When FeDyB$_{4}$ [#10] is calculated with r2SCAN meta-GGA, the energy of formation is -0.6 eV per atom.
We ran r²SCAN+rVV10 on a CdTlAsSe$_{3}$(010) slab [#31] (remark: may be polar) and found that its surface energy is 0.4 J/m².